DFT (r2SCAN) predicts that the (001) surface of sodium chromium fluoride NaCrF$_6$ (No. 225) (t$_{film}$ = 4.1 Å) has an electron affinity of 7.37 eV. hybrid DFT (HSE06) predicts that the (001) surface of orthorhombic lanthanum yttriate (t$_{film}$ = 8.8 Å) has an electron affinity of 1.52 eV. r2SCAN+D3(BJ) gives the (100) surface of InGa3Al2N6 (C2) (14.4 Å film) an electron affinity of 3.93 eV. DFT (r2SCAN) predicts that a (110)-oriented slab of radium telluride (thickness ≈ 13 Å, Sr substituted for the outermost Ra) has an electron affinity of 2.74 eV. HISS+SOC predicts that the (100) surface of bismuth oxyselenide (No. 15) (t$_{film}$ = 4.1 Å) has an electron affinity of 2.81 eV. LAK predicts that the (001) surface of SiSn (P4322) (7.4 Å film, hydrogen-capped) has an electron affinity of 3.39 eV. HSE12 gives a free-standing 2D crystal of indium sulphide an electron affinity of 4.54 eV. DFT-PBEsol gives the (110) surface of LaBrI2 (P21/m) (11.6 Å film) an electron affinity of 3.97 eV.